Computed values

crystal  space group  system  method  result
HgSO4  F-43m  -  SevenNet-0 (machine-learned potential)  lowest zone-center optical phonon frequency (negative if imaginary) -128.3 cm^-1
cubic LiRuCd2  Fm-3m  in the LiRuIn2 lattice  DFT-PBE  lowest zone-center optical phonon frequency (negative if imaginary) 126.2 cm^-1
Cu2ScGaO4  P-3m1  -  SevenNet-0+D3(BJ) (machine-learned potential)  lowest zone-center optical phonon frequency (negative if imaginary) 36.24 cm^-1
rhombohedral Sn5Ge4C  R3m  -  GFN1-xTB (tight binding)  lowest zone-center optical phonon frequency (negative if imaginary) 20.62 cm^-1
trigonal LiAu2  P-3m1  biaxial ε∥ = +3.6%, (0001) plane  DFT-PBEsol  lowest zone-center optical phonon frequency (negative if imaginary) 41.24 cm^-1
monoclinic Ti4Si3Ge  P2/m  -  DFT-PBEsol  lowest zone-center optical phonon frequency (negative if imaginary) 95.52 cm^-1
tetragonal HZO  P-4m2  +3.6% [001] uniaxial strain  DFT-PBEsol  lowest zone-center optical phonon frequency (negative if imaginary) 69.59 cm^-1; average ε∞ 5.284
wurtzite indium(III) nitride  -  biaxial ε∥ = -0.75%, (10-10) plane  GFN1-xTB (tight binding)  lowest zone-center optical phonon frequency (negative if imaginary) 67.17 cm^-1
hexagonal TaWCo6  P-6m2  -  EAM (force field)  lowest zone-center optical phonon frequency (negative if imaginary) 41.42 cm^-1
trigonal SiGe  P-3m1  -  GFN1-xTB (tight binding)  lowest zone-center optical phonon frequency (negative if imaginary) 41.85 cm^-1
rhombohedral MgCdS2  R3m  biaxial ε∥ = -2%, (0001) plane  DFT-PBEsol  lowest zone-center optical phonon frequency (negative if imaginary) 55.07 cm^-1
tetragonal AgNa2N  P4/mmm  -  PET-OMat-S (machine-learned potential)  lowest zone-center optical phonon frequency (negative if imaginary) 55.84 cm^-1